Calculated properties

Task: estimate the r2SCAN+rVV10 result for a 6-layer stack of WS2 in AbA BcB CaC AbA BcB CaC stacking (sites lettered from the bottom, anions in capitals) (remark: not checked against measurements).
Answer: change in average atomic-site electrostatic potential from layer 1 to layer 2 (numbered from the bottom up) -46.4 mV, charge transfer (CT) in electrons from lower layer 1 to upper layer 2 1.64 ×10¹² cm⁻², change in average atomic-site electrostatic potential from layer 2 to layer 3 (numbered from the bottom up) -54.9 mV, charge transfer (CT) in electrons from lower layer 2 to upper layer 3 1.69 ×10¹² cm⁻², change in average atomic-site electrostatic potential from layer 3 to layer 4 (numbered from the bottom up) -55.3 mV and charge transfer (CT) in electrons from lower layer 3 to upper layer 4 1.70 ×10¹² cm⁻²

Q: What does rev-vdW-DF2 give for a 5-layer stack of WSe2 in AbA CaC BcB CaC AcA stacking (atomic planes listed from the bottom, A/B/C for anions and a/b/c for cations) (remark: not checked against measurements)?
A: The change in average atomic-site electrostatic potential from layer 1 to layer 2 (numbered from the bottom up) is 62.0 mV, the change in average atomic-site electrostatic potential from layer 2 to layer 3 (numbered from the bottom up) is 52.1 mV, the change in average atomic-site electrostatic potential from layer 3 to layer 4 (numbered from the bottom up) is -51.3 mV and the change in average atomic-site electrostatic potential from layer 4 to layer 5 (numbered from the bottom up) is -10.8 mV.

Q: What does rev-vdW-DF2 with spin-orbit coupling give for 4L MoSe2 (AbA-CaC-BcB-CbC) (atomic planes listed from the bottom, A/B/C for anions and a/b/c for cations) (remark: not checked against measurements)?
A: The change in average atomic-site electrostatic potential from layer 1 to layer 2 (numbered from the bottom up) is 63.4 mV, the change in average atomic-site electrostatic potential from layer 2 to layer 3 (numbered from the bottom up) is 53.2 mV and the change in average atomic-site electrostatic potential from layer 3 to layer 4 (numbered from the bottom up) is -9.0 mV.

Q: What does optB86b-vdW give for a 4-layer MoS2 slab with an AbA-CaC-AcA-CbC stacking sequence (atomic planes listed from the bottom, A/B/C for anions and a/b/c for cations) (remark: not checked against measurements)?
A: The change in average atomic-site electrostatic potential from layer 1 to layer 2 (numbered from the bottom up) is 65.2 mV, the change in average atomic-site electrostatic potential from layer 2 to layer 3 (numbered from the bottom up) is 0.0 mV and the change in average atomic-site electrostatic potential from layer 3 to layer 4 (numbered from the bottom up) is -65.2 mV.

Task: estimate the HSE06 on r2SCAN+rVV10 geometries result for a 5-layer stack of BN in Ab Bc Ab Ba Ac stacking (atomic planes listed from the bottom, A/B/C for anions and a/b/c for cations) (remark: not checked against measurements).
Answer: change in average atomic-site electrostatic potential from layer 1 to layer 2 (numbered from the bottom up) 129.6 mV, change in average atomic-site electrostatic potential from layer 2 to layer 3 (numbered from the bottom up) -111.2 mV, change in average atomic-site electrostatic potential from layer 3 to layer 4 (numbered from the bottom up) -0.6 mV and change in average atomic-site electrostatic potential from layer 4 to layer 5 (numbered from the bottom up) 88.9 mV

Task: estimate the LDA result for a 3-layer stack of InSe in AbbA BccB AbbA stacking (sites lettered from the bottom, anions in capitals) (remark: not checked against measurements).
Answer: change in average atomic-site electrostatic potential from layer 1 to layer 2 (numbered from the bottom up) -0.2 mV and change in average atomic-site electrostatic potential from layer 2 to layer 3 (numbered from the bottom up) 0.1 mV

Task: estimate the LDA result for a 4-layer stack of H-MoTe2 in AbA CaC AcA CbC stacking (atomic planes listed from the bottom, A/B/C for anions and a/b/c for cations) (remark: not checked against measurements).
Answer: change in average atomic-site electrostatic potential from layer 1 to layer 2 (numbered from the bottom up) 77.3 mV, change in average atomic-site electrostatic potential from layer 2 to layer 3 (numbered from the bottom up) 0.0 mV and change in average atomic-site electrostatic potential from layer 3 to layer 4 (numbered from the bottom up) -77.3 mV